| formula | system | method | result |
|---|---|---|---|
| prereaction complex for gas-phase formation of Ti(CH3O)3I and HI from Ti(CH3O)2I2 and CH3OH by protonolysis | multiplicity = 1 | ωB97X-D3(BJ) | Ti-I distance (bond that the reaction breaks) 2.65 Å; Ti-I Mayer bond order (bond that the reaction breaks) 0.90; H-O distance (bond that the reaction breaks) 0.97 Å; H-O Mayer bond order (bond that the reaction breaks) 0.92; Ti-O distance (bond that the reaction forms) 2.20 Å; Ti-O Mayer bond order (bond that the reaction forms) 0.35 |
| the transition state of the gas-phase protolysis TiF2I2 + HF → TiF3I + HI | singlet path | ωB97X-D3(BJ) | Ti-I distance (breaking bond) 2.90 Å; Ti-I Mayer bond order (breaking bond) 0.59; H-F distance (breaking bond) 1.24 Å; H-F Mayer bond order (breaking bond) 0.34; Ti-F distance (forming bond) 1.94 Å; Ti-F Mayer bond order (forming bond) 0.54 |
| Ti(CH3)Cl3 + HI → TiCl3I + CH4 (gas-phase protonolysis) | - | ωB97X-D3(BJ) | Ti-I distance (new bond in the first product) 2.50 Å; Ti-I Mayer bond order (new bond in the first product) 1.30; Hirshfeld charge on the Ti in the first product 0.36 e; H-C distance (new bond in the second product) 1.10 Å; H-C Mayer bond order (new bond in the second product) 1.00 |